First-principles data

AM05 run on ordered GaP0.75Sb0.25 (I-42m) finished: heat of formation = -0.30 eV atom⁻¹
HSE06+D3(BJ) run on ZrTe3 (P21/m) finished: heat of formation = -0.87 eV atom⁻¹
r²SCAN+D3(BJ) run on Y4AlGaSi4 (C2/m) finished: heat of formation = -0.81 eV atom⁻¹
r²SCAN+D3(BJ) run on ZnInGaTe4 (I-4) finished: heat of formation = -0.46 eV atom⁻¹
PBEsol run on LiCu2VSe3S (Cm) finished: heat of formation = -0.66 eV atom⁻¹
LAK run on LaIr2Zn2B (P4/mmm) finished: heat of formation = -0.64 eV atom⁻¹
PBEsol run on Hf3ZrCN3 (Pm-3m) finished: heat of formation = -1.71 eV atom⁻¹
r²SCAN+D3(BJ) run on CsNbCl6 (R-3m) finished: heat of formation = -1.80 eV atom⁻¹